DFT results

monoclinic Br24Cl12LiSr12Tl11 (Cm)
functional: r2SCAN+rVV10
K0: 22 GPa

orthorhombic BaCu2O4 (Cmmm)
functional: r2SCAN+U
K0: 69 GPa